t-ZrO2 (P42/nmc) co-doped on the anion sublattice with 3.12% N and 3.12% H (Zr32O60N2H2 periodic cell, no epitaxial constraint, relaxed lattice) was studied in r²SCAN+rVV10, where its average bond length of Zr equals 2.159 angstrom and its average bond length of H equals 2.155 angstrom.